Calculated properties

We ran PBE on K2ReF4Cl2 (space group P4/mmm, tetragonal) (at 6 GPa) and found that its dilatation ΔV/V is -22.03 %.